* amorphous Si₃N₄ with 4.3×10¹⁴ cm⁻² NH₂ and 4.3×10¹⁴ cm⁻² NH, reaction N-H* + Hf(NMe2)4 → N-Hf(NMe2)3* + HNMe2 (Hf(NMe2)4 = tetrakis(dimethylamido)hafnium) at a full inhibitor layer of pivalic acid (bound by tBuCOOH + NH2* → C5H9O2* + NH3; 3.4 per nm²), in-plane cell area 1.16 nm²: HSE06-D3(BJ)//r2SCAN+rVV10 (remark: not checked against measurements; from a constrained structure, not a true saddle; its edge-sharing tetrahedra may be unusually reactive; one patch of a glass that a learned potential made; the slab has a lower form) transition-state level, with the zero of energy at the separated reactants 8.88 eV, E_a from the adsorbed state 9.55 eV, ΔE_TS = E_TS(with inhibitor) − E_TS(without inhibitor), best site on each surface 9.81 eV
* amorphous SiO2 of low density, reaction Si-O + H2O → Si-OH + H-O of one molecule with one Si-O bond, at one 1.63 Å bond picked as typical, with the attacked Si bonded to 4 O, and the leaving O to 2 Si at an angle of 127° to the bond: r2SCAN on r2SCAN+rVV10 geometries (remark: barely checked against measurements; the glass is a bond-switching model; probably about 0.2 eV too low, to judge by coupled cluster on molecules) ΔE‡ (relative to the separated gas molecule and glass) 1.54 eV, activation energy E_a from the lowest-energy pre-reaction state at the bond 1.86 eV
* amorphous Al2O3 with 7.2 OH per nm², reaction [C6H6N]* + WCl5 → Cl* + [C6H6N]WCl4 at a full inhibitor layer of aniline (bound by aniline + OH* → C6H6N* + H2O; 4.5 per nm²), 1.11 nm² cell: r2SCAN+rVV10 (remark: not checked against measurements; one patch of a glass that a learned potential made; the slab has a lower form; the top may be a constrained point on the way into the layer) transition-state level, with the zero of energy at the separated reactants 1.86 eV, E_a from the adsorbed state 2.31 eV
* bare Ru(0001) slab, reaction Ti(NMe2)4 → Ti(NMe2)3* + NMe2* (Ti(NMe2)4 = tetrakis(dimethylamido)titanium) at a full inhibitor layer of acetic acid (bound by AcOH → C2H3O2* + ½ H2; 7.6 per nm²), in-plane cell area 1.57 nm²: rev-vdW-DF2//r2SCAN+rVV10 (remark: not checked against measurements; from a constrained structure, not a true saddle; its electronic state is in doubt; the inhibitors move aside, over an unknown barrier) transition-state level, with the zero of energy at the separated reactants 6.26 eV, E_a from the adsorbed state 6.73 eV, ΔE_TS = E_TS(with inhibitor) − E_TS(without inhibitor), best site on each surface 8.57 eV